Crystal; Case; Functional; Remark; N 1s core-level binding energy (CLBE, from the surface's pre-adsorption vacuum level, aligned to one measured peak) [eV]; N 1s binding energy shift relative to the substrate peak [eV]; N 1s initial-state shift vs. the substrate line [eV]; Final-state contribution to the N 1s core-level shift relative to the substrate peak [eV]
Si3N4 (amorphous, 4.3 NH2 + 4.3 NH per nm²); "surface N atom (bonded to 2 Si, and to O of the adsorbate; 1.7 Å below the adsorbate-free surface's top heavy atom) beside intact adsorbed RuO4, 0.86 nm⁻² coverage"; r2SCAN ΔSCF on r2SCAN+rVV10 geometries; "its lab check passed, but had no case like this; one small patch, and a learned potential made the glass; the surface is metastable, as it has a lower form; a bond of the surface opens"; 402.78; 1.76; 2.03; -0.27